First-principles data

Formula & Symmetry & Case & Theory & Density of states N(E) averaged over approximately EF ± 0.2 eV [states/eV per atom] \\
\hline
orthorhombic NbWMo2 & Immm, #71 & (100) surface plane, slab thickness = 6.3 Å & r2SCAN & 0.917 \\